Calculated properties

When Fm-3m CaF2(111) on C2/c PaCl5(11-1) is calculated with r2SCAN+rVV10 with HSE06 band edges, the valence band lineup (CaF₂ measured from PaCl₅) is -2.19 eV and the conduction band lineup (CaF₂ measured from PaCl₅) is 3.80 eV. When F-43m AlP(110) on I-42d ZnSnP2(110), fit 4 is calculated with r2SCAN+rVV10 with dielectric-dependent hybrid r2SCAN band edges (remark: this method missed its lab check), the valence band lineup (AlP measured from ZnSnP₂) is -0.96 eV and the conduction band lineup (AlP measured from ZnSnP₂) is -0.19 eV. When SiC(110) [F-43m]/BaMg₂Sb₂(0001) [P-3m1] is calculated with r2SCAN+rVV10 with HSE06 band edges, the valence band lineup (SiC measured from BaMg₂Sb₂) is -1.04 eV and the conduction band lineup (SiC measured from BaMg₂Sb₂) is 0.02 eV. When AlAs(110) [F-43m]/FeSi(110) [P2₁3] is calculated with r2SCAN+rVV10 with HSE06 band edges, the valence band lineup (AlAs measured from FeSi) is -0.54 eV and the conduction band lineup (AlAs measured from FeSi) is -0.01 eV. When BeTe(110) [F-43m]/ZnGa₂O₄(110) [Fd-3m] is calculated with r2SCAN+rVV10 with HSE06 band edges, the valence band lineup (BeTe measured from ZnGa₂O₄) is 3.02 eV and the conduction band lineup (BeTe measured from ZnGa₂O₄) is 0.98 eV. When InP(110) [F-43m]/CuInSe₂(110) [I-42d] is calculated with r2SCAN+rVV10 with HSE06 band edges, the valence band lineup (InP measured from CuInSe₂) is -0.18 eV and the conduction band lineup (InP measured from CuInSe₂) is 0.46 eV. We ran HSE06 hybrid DFT on Ga₂AsP(001) [P-4m2] [zincblende (100)]/ZnSiAs₂(100) [I-42d], lattice match 4 (remark: not checked against measurements) and found that its valence band lineup (Ga₂AsP measured from ZnSiAs₂) is -0.05 eV and its conduction band lineup (Ga₂AsP measured from ZnSiAs₂) is 0.02 eV. When CuBSe₂(103) [I-42d]/CuAlS₂(103) [I-42d] is calculated with HSE06 hybrid DFT (remark: not checked against measurements), the valence band lineup (CuBSe₂ measured from CuAlS₂) is 0.86 eV and the conduction band lineup (CuBSe₂ measured from CuAlS₂) is 0.07 eV. We ran r2SCAN+rVV10 with HSE06 band edges on HfZrO₄(001) [P-1] [baddeleyite (001)]/CdSe(11-20) [P6₃mc] and found that its valence band lineup (HfZrO₄ measured from CdSe) is -2.12 eV and its conduction band lineup (HfZrO₄ measured from CdSe) is 1.79 eV. When RbI(100) [Fm-3m]/MgTi₂O₅(110) [Cmcm] is calculated with r2SCAN+rVV10 with HSE06 band edges, the valence band lineup (RbI measured from MgTi₂O₅) is 1.38 eV and the conduction band lineup (RbI measured from MgTi₂O₅) is 1.54 eV. When BaNiF₆(11-20) [R-3m]/InSe(0001) [R3m] is calculated with r2SCAN+rVV10 with HSE06 band edges, the valence band lineup (BaNiF₆ measured from InSe) is -3.57 eV and the conduction band lineup (BaNiF₆ measured from InSe) is -0.72 eV. We ran r2SCAN+rVV10 with HSE06 band edges on KYS₂(0001) [R-3m]/YVO₄(100) [I4₁/amd] and found that its valence band lineup (KYS₂ measured from YVO₄) is 3.71 eV and its conduction band lineup (KYS₂ measured from YVO₄) is 2.51 eV. We ran r2SCAN+rVV10 with HSE06 band edges on P42/mnm SnO2(110) on P41212 TeO2(101) and found that its valence band lineup (SnO₂ measured from TeO₂) is -1.10 eV and its conduction band lineup (SnO₂ measured from TeO₂) is -2.37 eV. We ran r2SCAN+rVV10 with HSE06 band edges on F-43m CdSe(110) on Fdd2 Au2O3(010) and found that its valence band lineup (CdSe measured from Au₂O₃) is 0.57 eV and its conduction band lineup (CdSe measured from Au₂O₃) is -0.54 eV. When Cu₂HgGeS₄(110) [I-42m]/GdAlO₃(100) [Pnma] is calculated with r2SCAN+rVV10 with HSE06 band edges (remark: 4f levels left out), the valence band lineup (Cu₂HgGeS₄ measured from GdAlO₃) is 1.57 eV and the conduction band lineup (Cu₂HgGeS₄ measured from GdAlO₃) is -4.18 eV. We ran r2SCAN+rVV10 with HSE06 band edges on P42/mnm TiO2(101) on P42/mnm CoF2(101) and found that its valence band lineup (TiO₂ measured from CoF₂) is -0.58 eV and its conduction band lineup (TiO₂ measured from CoF₂) is -2.17 eV.